First-principles data

We ran rev-vdW-DF2 on Mo-site Ti in free-standing 2H-MoS2 single layer (remark: such values missed their lab check) and found that its (+/0) thermodynamic transition level above the valence band edge is -0.22 eV, its (+/0) thermodynamic transition level below the conduction band edge is 1.95 eV, its ε(+1/0) − E_vac is -6.38 eV, its (0/-) thermodynamic transition level above the valence band edge is 0.66 eV, its (0/-) thermodynamic transition level below the conduction band edge is 1.06 eV and its ε(0/-1) − E_vac is -5.50 eV.
When an O atom (bonded to 1 In, 1 Ga and 1 Zn at 1.82 to 2.07 Å) in amorphous InGaZnO_x (In/Ga/Zn molar ratio 4/2/3) (defect-free, quenched sample 3) is calculated with r2SCAN with semicore states (remark: such values missed their lab check; a learned potential made the glass), the C_Q (e²qQ/h) of ¹⁷O is 4.25 MHz.
We ran r2SCAN-D4/SMD//B3LYP-D4 on the aqueous-phase Si-Si bond-breaking reaction of HF with Si(SiH3)(SnH3)(OH)-SiH3 (a model compound for SiGeSn) (3 further explicit waters, etchant at 1 mol/L, associative path) (remark: this method missed its lab check; a structure keeps a stray imaginary mode) and found that its ΔG‡(25 °C, largest rise from reactants or any earlier minimum) is 96.5 kJ mol⁻¹ and its log10(k_Eyring/s⁻¹) per bond at 25 °C with 1 mol/L etchant is -4.1.
We ran r2SCAN ΔSCF on HSE06 geometries on an O atom (bonded to 2 Si at 1.59 to 1.63 Å with an angle of 132°; 4.6 Å into the amorphous SiO2 from the interface) in a stack of amorphous SiO2 on amorphous InGaZnO4 (model 2) (remark: atoms' shifts narrowly missed their lab check; one small model of the interface; includes this model's interface dipole) and found that its O 1s chemical shift from the average binding energy in the bulk-like region of the amorphous InGaZnO4 is 2.01 eV.